Computed values

According to PBE+D3(BJ), a 2D slab of monoclinic SnGeS2Se2 in Pm, no. 6 (layer number N = 1) (remark: doubtful) has an electron affinity (EA) of 5.4 eV.